Task: estimate the r2SCAN with HSE06 band edges result for Zn_Li in Li5ReO6 (C2/m) (site 4g at 0 0.32 0, in the growth that favours it most) (remark: further charges may be stable).
Answer: formation energy with the Fermi level at midgap -0.91 eV

Task: estimate the r2SCAN with HSE06 band edges result for Sn_i in foordite SnNb2O6 (in the growth that favours it most) (remark: further charges may be stable).
Answer: formation energy with the Fermi level at midgap 1.20 eV

Task: estimate the r2SCAN with HSE06 band edges result for Er on Hf's site in monoclinic HfO2 (P21/c) (in the growth that favours it most).
Answer: formation energy with the Fermi level at midgap -0.29 eV

Q: What does r2SCAN with HSE06 band edges give for Mg_Ga in La3GaO6 (Cmc2_1) (in the growth that favours it most)?
A: The formation energy with the Fermi level at midgap is -0.01 eV.

Task: estimate the r2SCAN with HSE06 band edges result for Pr_Ba in BaGaF5 (P2_12_12_1) (in the growth that favours it most).
Answer: formation energy with the Fermi level at midgap -0.61 eV

Task: estimate the r2SCAN with HSE06 band edges result for S_O in KPO3 (P2_1/c) (site 4e at 0.27 0.55 0.03, in the growth that favours it most) (remark: further charges may be stable).
Answer: formation energy with the Fermi level at midgap 0.21 eV

Task: estimate the r2SCAN with HSE06 band edges result for F_O in Ba2AlNbO6 (Fm-3m) (in the growth that favours it most) (remark: further charges may be stable).
Answer: formation energy with the Fermi level at midgap -0.39 eV

Q: What does r2SCAN with HSE06 band edges give for Ta_Hf in Ba3HfF10 (Cmcm) (in the growth that favours it most)?
A: The formation energy with the Fermi level at midgap is -1.58 eV.

Q: What does r2SCAN with HSE06 band edges give for Pr_Ba in BaGeSi3O9 (P-6c2) (in the growth that favours it most)?
A: The formation energy with the Fermi level at midgap is 0.88 eV.

Task: estimate the r2SCAN with HSE06 band edges result for Si_V in alpha-Mg2V2O7 (site 4e at 0.19 0.02 0.81, in the growth that favours it most) (remark: further charges may be stable).
Answer: formation energy with the Fermi level at midgap 1.24 eV

Task: estimate the r2SCAN with HSE06 band edges result for Bi_i in rhombohedral AgBiSe2 (R-3m) (in the growth that favours it most) (remark: further charges may be stable).
Answer: formation energy with the Fermi level at midgap 1.51 eV

Task: estimate the r2SCAN with HSE06 band edges result for F_O in Ba5V3O12F (P6_3/m) (site 12i at 0.09 0.35 0.58, in the growth that favours it most) (remark: further charges may be stable).
Answer: formation energy with the Fermi level at midgap 0.07 eV

Q: What does r2SCAN with HSE06 band edges give for Cl on O's site in wolframite-type ScTaO4 (P2/c) (site 4g at 0.24 0.12 0.59, in the growth that favours it most) (remark: further charges may be stable)?
A: The formation energy with the Fermi level at midgap is 0.73 eV.

Q: What does r2SCAN with HSE06 band edges give for Ba_Ag in BaAg2PdF6 (C2/m) (in the growth that favours it most) (remark: further charges may be stable)?
A: The formation energy with the Fermi level at midgap is 1.78 eV.

Task: estimate the r2SCAN with HSE06 band edges result for Mg_In in InGa7N8 (Cm) (in equilibrium with the phases into which the crystal would decompose).
Answer: formation energy with the Fermi level at midgap 0.43 eV

Q: What does r2SCAN with HSE06 band edges give for Al on Ge's site in Lu2Ge2O7 (P-1) (site 2i at 0.3 0.33 0.73, in the growth that favours it most) (remark: further charges may be stable)?
A: The formation energy with the Fermi level at midgap is 0.81 eV.